Computed values

Na₂AgPO₄ (I4̄2m) | MACE-MPA-0 (machine-learned potential) (remark: without LO-TO splitting) | highest optical phonon frequency at Γ: 923 cm^-1